{"formula": "Sc6CrTe2", "sg": "P-62m", "xc": "r2SCAN meta-GGA", "electrons per atom (filled shells, Te 5p)": 4.6, "band centre from the Fermi level (filled shells, Te 5p) [eV]": -4.70}
{"formula": "K2Zn2Be2Si3O11", "sg": "Imma", "xc": "r2SCAN meta-GGA", "electrons per atom (filled shells, K 3p)": 6.0, "band centre from the valence band top (filled shells, K 3p) [eV]": -11.37, "electrons per atom (filled shells, Zn 3d)": 9.9, "band centre from the valence band top (filled shells, Zn 3d) [eV]": -4.27, "electrons per atom (filled shells, Si 3p)": 0.9, "band centre from the valence band top (filled shells, Si 3p) [eV]": -4.26}
{"formula": "Sc4P3S", "sg": "#221", "xc": "r2SCAN meta-GGA", "electrons per atom (filled shells, Sc 3d)": 1.8, "band centre from the Fermi level (filled shells, Sc 3d) [eV]": -3.38, "electrons per atom (filled shells, P 3p)": 4.1, "band centre from the Fermi level (filled shells, P 3p) [eV]": -3.20, "electrons per atom (filled shells, S 3p)": 4.8, "band centre from the Fermi level (filled shells, S 3p) [eV]": -5.15}
{"formula": "Tl3MnPu2Se6", "sg": "#12", "xc": "r2SCAN+rVV10", "electrons per atom (filled shells, Pu 5f)": 5.2, "band centre from the Fermi level (filled shells, Pu 5f) [eV]": -1.32, "electrons per atom (filled shells, Se 4p)": 4.5, "band centre from the Fermi level (filled shells, Se 4p) [eV]": -2.64}
{"formula": "Sr2Rh5Cu5", "sg": "#47", "xc": "r2SCAN meta-GGA", "electrons per atom (filled shells, Rh 4d)": 8.5, "band centre from the Fermi level (filled shells, Rh 4d) [eV]": -2.17, "electrons per atom (filled shells, Cu 3d)": 9.7, "band centre from the Fermi level (filled shells, Cu 3d) [eV]": -2.75}
{"formula": "Sc3ZnAl3Ge2", "sg": "P-62m", "xc": "r2SCAN meta-GGA", "electrons per atom (filled shells, Sc 3d)": 2.0, "band centre from the Fermi level (filled shells, Sc 3d) [eV]": -2.10, "electrons per atom (filled shells, Zn 3d)": 9.9, "band centre from the Fermi level (filled shells, Zn 3d) [eV]": -8.33, "electrons per atom (filled shells, Al 3p)": 2.5, "band centre from the Fermi level (filled shells, Al 3p) [eV]": -3.95}
{"formula": "CsZnIn2Br5", "sg": "#140", "xc": "r2SCAN+rVV10", "electrons per atom (filled shells, Cs 5p)": 6.0, "band centre from the valence band top (filled shells, Cs 5p) [eV]": -7.42, "electrons per atom (filled shells, Zn 3d)": 10, "band centre from the valence band top (filled shells, Zn 3d) [eV]": -6.66, "electrons per atom (filled shells, In 5s)": 1.9, "band centre from the valence band top (filled shells, In 5s) [eV]": -2.40}
{"formula": "La3Cu4Zn4", "sg": "#71", "xc": "r2SCAN meta-GGA", "electrons per atom (filled shells, Zn 3d)": 9.9, "band centre from the Fermi level (filled shells, Zn 3d) [eV]": -7.36}
{"formula": "Cs2LiY(BH4)6", "sg": "#202", "xc": "r2SCAN meta-GGA", "electrons per atom (filled shells, Cs 5p)": 6.0, "band centre from the valence band top (filled shells, Cs 5p) [eV]": -5.81, "electrons per atom (filled shells, Y 4d)": 1.6, "band centre from the valence band top (filled shells, Y 4d) [eV]": -2.53, "electrons per atom (filled shells, B 2p)": 2.8, "band centre from the valence band top (filled shells, B 2p) [eV]": -1.24}
{"formula": "Hf4AgN2", "sg": "#63", "xc": "r2SCAN meta-GGA", "electrons per atom (filled shells, Hf 5d)": 2.8, "band centre from the Fermi level (filled shells, Hf 5d) [eV]": -2.67, "electrons per atom (filled shells, Ag 4d)": 9.6, "band centre from the Fermi level (filled shells, Ag 4d) [eV]": -5.91, "electrons per atom (filled shells, N 2p)": 4.1, "band centre from the Fermi level (filled shells, N 2p) [eV]": -5.21}
{"formula": "Ba2RhBi6", "sg": "#164", "xc": "r2SCAN+rVV10", "electrons per atom (filled shells, Ba 5p)": 6.0, "band centre from the Fermi level (filled shells, Ba 5p) [eV]": -14.24, "electrons per atom (filled shells, Rh 4d)": 8.5, "band centre from the Fermi level (filled shells, Rh 4d) [eV]": -2.59, "electrons per atom (filled shells, Bi 6s)": 1.9, "band centre from the Fermi level (filled shells, Bi 6s) [eV]": -10.95}
{"formula": "C15H14ClN5O4", "sg": "#15", "xc": "r2SCAN+rVV10", "electrons per atom (filled shells, N 2p)": 3.5, "band centre from the valence band top (filled shells, N 2p) [eV]": -5.43, "electrons per atom (filled shells, Cl 3p)": 1.4, "band centre from the valence band top (filled shells, Cl 3p) [eV]": -8.75}
{"formula": "Cr3Ni2Rh3", "sg": "#71", "xc": "r2SCAN meta-GGA", "electrons per atom (filled shells, Cr 3d)": 4.9, "band centre from the Fermi level (filled shells, Cr 3d) [eV]": -2.05, "electrons per atom (filled shells, Ni 3d)": 8.8, "band centre from the Fermi level (filled shells, Ni 3d) [eV]": -1.93, "electrons per atom (filled shells, Rh 4d)": 8.3, "band centre from the Fermi level (filled shells, Rh 4d) [eV]": -3.00}
{"formula": "CsLuUS5", "sg": "Cmcm", "xc": "r2SCAN+rVV10", "electrons per atom (filled shells, Cs 5p)": 6.0, "band centre from the valence band top (filled shells, Cs 5p) [eV]": -8.66, "electrons per atom (filled shells, Lu 5d)": 1.9, "electrons per atom (filled shells, Lu 4f)": 14, "band centre from the valence band top (filled shells, Lu 4f) [eV]": -4.44, "electrons per atom (filled shells, U 6d)": 2.4}
{"formula": "C16H20Br4CdN6O8", "sg": "#2", "xc": "r2SCAN+rVV10", "electrons per atom (filled shells, N 2p)": 3.4, "band centre from the valence band top (filled shells, N 2p) [eV]": -4.70, "electrons per atom (filled shells, H 1s)": 0.6, "band centre from the valence band top (filled shells, H 1s) [eV]": -5.89, "electrons per atom (filled shells, Br 4p)": 5.0, "band centre from the valence band top (filled shells, Br 4p) [eV]": -2.32}
{"formula": "IrPd3B2", "sg": "#12", "xc": "r2SCAN meta-GGA", "electrons per atom (filled shells, Ir 5d)": 7.9, "band centre from the Fermi level (filled shells, Ir 5d) [eV]": -3.76, "electrons per atom (filled shells, Pd 4d)": 9.2, "band centre from the Fermi level (filled shells, Pd 4d) [eV]": -3.31, "electrons per atom (filled shells, B 2p)": 2.4, "band centre from the Fermi level (filled shells, B 2p) [eV]": -4.91}
{"formula": "RbBiBeS3", "sg": "#11", "xc": "r2SCAN+rVV10", "electrons per atom (filled shells, Rb 4p)": 6.0, "band centre from the valence band top (filled shells, Rb 4p) [eV]": -10.32, "electrons per atom (filled shells, Bi 6s)": 1.9, "band centre from the valence band top (filled shells, Bi 6s) [eV]": -9.47, "electrons per atom (filled shells, Bi 6p)": 2.1, "electrons per atom (filled shells, S 3p)": 4.8}
{"formula": "3R-AgScO2", "xc": "r2SCAN meta-GGA", "electrons per atom (filled shells, Ag 4d)": 9.7, "band centre from the valence band top (filled shells, Ag 4d) [eV]": -2.85, "electrons per atom (filled shells, Sc 3d)": 1.2, "band centre from the valence band top (filled shells, Sc 3d) [eV]": -3.27, "electrons per atom (filled shells, O 2p)": 5.0, "band centre from the valence band top (filled shells, O 2p) [eV]": -2.92}
{"formula": "CuAu6Sn", "sg": "P4/mmm", "xc": "r2SCAN meta-GGA", "electrons per atom (filled shells, Sn 5p)": 2.9, "band centre from the Fermi level (filled shells, Sn 5p) [eV]": -4.24}
{"formula": "Sc3CoB7", "sg": "#63", "xc": "r2SCAN meta-GGA", "electrons per atom (filled shells, Sc 3d)": 1.9, "band centre from the Fermi level (filled shells, Sc 3d) [eV]": -2.87, "electrons per atom (filled shells, Co 3d)": 7.7, "band centre from the Fermi level (filled shells, Co 3d) [eV]": -2.85, "electrons per atom (filled shells, B 2p)": 2.6, "band centre from the Fermi level (filled shells, B 2p) [eV]": -4.53}
{"formula": "RbV3O6(SeO3)2", "sg": "#173", "xc": "r2SCAN meta-GGA", "electrons per atom (filled shells, Rb 4p)": 6.0, "band centre from the valence band top (filled shells, Rb 4p) [eV]": -8.62, "electrons per atom (filled shells, V 3d)": 2.9, "band centre from the valence band top (filled shells, V 3d) [eV]": -3.20, "electrons per atom (filled shells, Se 4p)": 2.0, "band centre from the valence band top (filled shells, Se 4p) [eV]": -4.80}
{"formula": "LiAgMgCl4", "sg": "#74", "xc": "r2SCAN meta-GGA", "electrons per atom (filled shells, Ag 4d)": 9.9, "band centre from the valence band top (filled shells, Ag 4d) [eV]": -1.37, "electrons per atom (filled shells, Cl 3p)": 5.7, "band centre from the valence band top (filled shells, Cl 3p) [eV]": -2.52}
{"formula": "LaPtAg2", "sg": "#63", "xc": "r2SCAN meta-GGA", "electrons per atom (filled shells, Ag 4d)": 9.8, "band centre from the Fermi level (filled shells, Ag 4d) [eV]": -4.84}
{"formula": "Ta6CoSn2", "sg": "#189", "xc": "r2SCAN meta-GGA", "electrons per atom (filled shells, Ta 5d)": 4.1, "band centre from the Fermi level (filled shells, Ta 5d) [eV]": -2.32, "electrons per atom (filled shells, Co 3d)": 7.8, "band centre from the Fermi level (filled shells, Co 3d) [eV]": -2.62, "electrons per atom (filled shells, Sn 5s)": 1.2, "band centre from the Fermi level (filled shells, Sn 5s) [eV]": -8.78}